Computed values

At the DFT (PBE) level, a (11-20)-oriented surface of Ca2N in R-3m, No. 166 (d_slab = 3.6 Å) shows a surface energy per unit area of 0.60 J/m^2.
At the DFT (PBEsol) level, a (001)-oriented surface of CaC2 in I4/mmm, No. 139 (d_slab = 12.7 Å) shows a surface energy per unit area of 0.72 J/m^2.
According to DFT (PBE), a (111)-oriented surface of α-Fe (d_slab = 4.0 Å) (remark: doubtful: it includes the strain energy of another functional's geometry) has a surface energy per unit area of 2.89 J/m^2. In experiments on Fe (Im-3m), the mean surface energy is 1.95 J/m² (in ultra high vacuum or helium).
At the DFT (PBEsol) level, a (110)-oriented surface of Al2Ru in Fm-3m, No. 225 (d_slab = 6.1 Å) (remark: doubtful: it includes the strain energy of another functional's geometry) shows a surface energy per unit area of 1.62 J/m^2.
According to DFT (PBEsol), a (11-20)-oriented surface of ZrTiVN3 in P3m1, No. 156 (d_slab = 6.1 Å) has a surface energy per unit area of 2.56 J/m^2.
At the PW91 level, a (111)-oriented surface of L12 LaSn3 in Pm-3m, No. 221 (d_slab = 8.2 Å) (remark: doubtful: it includes the strain energy of another functional's geometry) shows a surface energy per unit area of 0.40 J/m^2.
At the PW91 level, the (100) surface of LaPt2GeSi in P4/nmm (6.5 Å film) (remark: doubtful: it includes the strain energy of another functional's geometry) shows a surface energy per unit area of 1.20 J/m^2.
According to DFT (r2SCAN), the (100) surface of NaLiGa2Te4 in I-4 (6.8 Å film) (remark: doubtful: it includes the strain energy of another functional's geometry) has a surface energy per unit area of 0.34 J/m^2.